First-principles data

At the HSE06 level, amorphous InGaZnO4 (cooled at 270 K/ps) (remark: a learned potential made the glass) shows an In share of the HOMO of 2 %, a Ga share of the HOMO of 1 %, a Zn share of the HOMO of 13 % and an O share of the HOMO of 84 %.